clean (0001) surface of β-Si3N4, N atom (in C9H24HfN3; bonded to 2 C and Hf, and to Si of the surface; N-C 1.50 to 1.51 Å, N-Hf 2.21 Å, N-surface Si 1.96 Å) of the adsorbed product of the step Hf(NEtMe)4 → Hf(NEtMe)3* + NEtMe*, adsorption density 0.67 nm⁻² / r2SCAN ΔSCF on r2SCAN+rVV10 geometries (remark: not checked against measurements; the surface is metastable, as it has a lower form; the product may have lower forms) / N 1s core-level shift relative to N bonded to 2 C and one Hf in gas-phase Hf(NEtMe)4 3.07 eV / N 1s binding energy shift excluding final-state screening, with respect to N bonded to 2 C and Hf in gas-phase TEMAHf 4.10 eV / N 1s core-level shift (final-state part only) vs. N bonded to 2 C and Hf in gas-phase tetrakis(ethylmethylamino)hafnium -1.03 eV
wurtzite gallium nitride, W replacing Ga (W_{Ga}), charge +3, atom: N with 1 W at 1.88 Å and 3 Ga at 2.08 Å, 1.9 Å from the defect / r2SCAN ΔSCF (remark: such values missed their lab check; less sure, as charge may have moved towards the hole) / N 1s core-level shift relative to the perfect crystal 2.13 eV / screening contribution to the N 1s binding-energy shift with respect to the pristine crystal -0.22 eV
bare, unpassivated (110) NiAl, N atom (bonded to 2 H and N) of intact adsorbed N2H4, adsorption density 1.08 nm⁻² / RPBE ΔSCF on r2SCAN+rVV10 geometries (remark: not checked against measurements) / N 1s CLS (reference: N bonded to 2 H and N in N2H4 gas, adsorbate-free surface WF added) -1.54 eV
a-SiO2 functionalized with OH at 4.1 groups/nm², N atom (in C4H13N2Si; bonded to 2 C and Si; accepting an H bond from O) of the adsorbed product of the step O-H* + SiH(NMe2)3 → O-SiH(NMe2)2* + HNMe2, adsorption density 0.69 nm⁻² / HSE06 ΔSCF on r2SCAN+rVV10 geometries (remark: not checked against measurements; one small patch, and a learned potential made the glass; the surface is metastable, as it has a lower form; the product may have lower forms) / shift in nitrogen 1s binding energy from that of nitrogen bonded to 2 C and Si in tris(dimethylamino)silane vapour 0.89 eV